amorphous Sn31Zn30Si24Ga15 oxide was studied in r2SCAN+rVV10 (remark: a learned potential made the glass), where its mean Born charge (Ga) equals 2.94 e, its mean Born charge (O) equals -1.91 e, its mean Born charge (Si) equals 3.29 e, its mean Born charge (Sn) equals 3.93 e and its mean Born charge (Zn) equals 2.15 e. Within r2SCAN with HSE06's shift, non-crystalline ZrO2-ZnO (37 mol% ZnO, balance ZrO2) (remark: a learned potential made the glass) is found to have a calculated Tauc gap of 4.926 eV and a refractive index at 633 nm of 2.137. Within r2SCAN+rVV10, non-crystalline Si0.87Al0.13O1.77N0.11 (remark: a learned potential made the glass) is found to have a harmonic heat capacity (100 K) of 0.250 J/(g K), a harmonic heat capacity (150 K) of 0.404 J/(g K), a harmonic heat capacity (200 K) of 0.534 J/(g K), a harmonic heat capacity (250 K) of 0.644 J/(g K), a harmonic heat capacity (300 K) of 0.737 J/(g K) and a harmonic heat capacity (400 K) of 0.878 J/(g K). Within r2SCAN+rVV10, amorphous Al78Ta14Zr8 oxide (remark: a learned potential made the glass) is found to have a mean Born charge (Al) of 2.90 e, a mean Born charge (O) of -2.02 e, a mean Born charge (Ta) of 5.29 e and a mean Born charge (Zr) of 4.74 e. non-crystalline La2O3-Nb2O5 (48 mol% Nb2O5, balance La2O3) was studied in r2SCAN+rVV10 (remark: a learned potential made the glass), where its density equals 5.53 g/cm³. Within r2SCAN+rVV10, non-crystalline Te61Se17In16Ge6 (remark: a learned potential made the glass) is found to have a density of 5.572 g/cm³, a Young's modulus of 22.022 GPa, a mean coordination of 2.873, a mean bond length of 2.759 Å and a formation energy of -0.137 eV/atom. non-crystalline Si0.62Al0.38O1.43N0.25 was studied in r2SCAN+rVV10 (remark: a learned potential made the glass; the cells have voids; this method failed its lab check; its conductivities tend to be low), where its Allen-Feldman thermal conductivity (600 K) equals 1.32 W/(m K). non-crystalline Se53As21In17Te9 was studied in r2SCAN+rVV10 (remark: a learned potential made the glass; this method failed its lab check; its conductivities tend to be low), where its Allen-Feldman thermal conductivity (600 K) equals 0.165 W/(m K).